A vacancy of Al next to interstitial H in wurtzite AlN (space group P63mc) (charge 0, spin 1, about Cs symmetry, nucleus: Al with 4 N at 1.83 to 1.92 Å, 3.15 Å from the atom with the most spin, mean of 2 alike) was studied in DD-PBE0 on HSE06 geometries, where its ²⁷Al quadrupolar coupling constant equals -6.14 MHz and its Voronoi atomic spin population ρ equals -0.003 electrons.
Within DD-PBE0 on HSE06 geometries, a vacancy of Al next to a vacancy of O in θ-Al2O3 (space group C2/m) (charge 0, spin 1/2, on the Al site with 4 O at a mean 1.77 Å and the O site with 3 Al at a mean 1.83 Å, about Cs symmetry, nucleus: Al with 4 O at 1.73 to 1.80 Å, 3.21 Å from the atom with the most spin) (remark: the sign means little, as η is near 1) is found to have a ²⁷Al quadrupolar coupling constant of -5.32 MHz.